Computed values

According to r²SCAN, Sn2GeSi5 [Cm] (+0.8% uniaxial strain along [001]) (remark: doubtful: the gap is so narrow that the bands may be crossed or inverted) has a theoretical direct band gap of 0.141 eV.

At the PBEsol level, trigonal ordered Sc0.5Al0.5N [P-3m1, No. 164] (+0.75% biaxial strain in the (0001) plane) shows a theoretical direct band gap of 1.346 eV.